Calculated properties

## gas-phase reaction SiH3(SiMe3) → SiH2 + SiHMe3
CCSD(T)//ωB97M-V results
remark: the same calculation in ωB97M-V missed its lab check; the saddle lies below the separated products
one-step enthalpy of the transition state relative to the reactants at 298 K: 162.4 kJ mol⁻¹

## gas-phase reaction Mo(NtBu)2(NMe2)2 + H2O → Mo(NtBu)2(NMe2)(OH) + HNMe2
PBE0-D3(BJ) results
remark: not checked against measurements; the barrier from the reactants' complex may be much higher
Δ‡H (one step, 298 K, from separated reactants): 9.3 kJ mol⁻¹
single-step activation entropy from isolated reactants at T = 298 K, p = 1 bar: -172 J/(mol K)

## gas-phase reaction between SiH2Cl2 and SiCl2 yielding the insertion product SiH2ClSiCl3
ωB97M-V//ωB97X-D3(BJ) results
remark: this method missed its lab check on activation energies
ΔH‡ (298 K, singlet path, vs. separated reactants): 46.2 kJ mol⁻¹

## gas-phase reaction SeH(NEtMe) → SeH(NHMe) + C2H4
ωB97M(2)//PBE0-D3(BJ) results
remark: not checked against measurements
one-step enthalpy of the transition state relative to the reactants at 298 K: 277.3 kJ mol⁻¹